ordered Ta0.5Nb2.5Se4 [Pm], slab: large | RPBE | DFT (RPBE) adsorption energy for H*: -0.83 eV | DFT (RPBE) adsorption energy for S*: -2.59 eV | ΔE_H* − ΔE_S* (RPBE): 1.76 eV
RuIrGa2 [P4/mmm], slab: large | RPBE | DFT (RPBE) adsorption energy for H*: -0.52 eV | DFT (RPBE) adsorption energy for S*: -1.45 eV | ΔE_H* − ΔE_S* (RPBE): 0.93 eV
ZrAgZn (11-20) [P6_3/mmc], slab: large | RPBE | DFT (RPBE) adsorption energy for H*: -0.71 eV | CO adsorption energy (RPBE): -1.64 eV | RPBE adsorption energy of H relative to that of CO: 0.94 eV
Ni2PtSi6 (101) [Immm] | RPBE | DFT (RPBE) adsorption energy for H*: -0.22 eV | CO adsorption energy (RPBE): -0.05 eV | RPBE adsorption energy of H relative to that of CO: -0.17 eV
Co3CuGa4 [Im-3m], (110) surface | RPBE | DFT (RPBE) adsorption energy for H*: -0.15 eV
WGa4 [Im-3m], (110) surface | RPBE | DFT (RPBE) adsorption energy for H*: -0.21 eV
CaZr2C2O (001) [P4/nmm], slab: large | RPBE | DFT (RPBE) adsorption energy for H*: 0.49 eV
Pd16S7 [I-43m], (111) surface | RPBE | DFT (RPBE) adsorption energy for H*: -0.31 eV
YMg2Ni [Cmcm], (010) surface, slab: large | RPBE | DFT (RPBE) adsorption energy for H*: -0.01 eV | CO adsorption energy (RPBE): -0.36 eV | RPBE adsorption energy of H relative to that of CO: 0.35 eV
HfFe2Si2 (103) [I4/mmm] | RPBE (remark: relaxed again to a c axis 12% shorter than its try's) | DFT (RPBE) adsorption energy for H*: -0.29 eV
ScZr2N3 (10-12) [P-3m1] | RPBE | DFT (RPBE) adsorption energy for H*: -0.01 eV
Mg8TiHg7 (11-20) [R3m] | RPBE | DFT (RPBE) adsorption energy for H*: -0.41 eV